{"compound": "HCHO on the Sc/Si-terminated ScSi(010) surface (c < a < b setting)", "method": "detailed balance with unit sticking on rev-vdW-DF2", "remark": "this method missed its lab check on binding energies", "log10(k_des/s⁻¹) at 200 °C": -5.6, "log10(k_des/s⁻¹) at 300 °C": -1.7, "log10(k_des/s⁻¹) at 400 °C": 1.0}
{"compound": "diamond cubic Si", "space_group": "Fd-3m", "system": "Zn on Si's site next to a vacancy of Si, charge -1, spin 1/2, about Cs symmetry, nucleus: Si with 3 Si at 2.35 to 2.39 Å and 1 Zn at 2.73 Å, 5.51 Å from the atom with the most spin", "method": "r²SCAN on HSE06 geometries", "site spin magnetisation (Voronoi-cell integration) [electrons]": 0.177}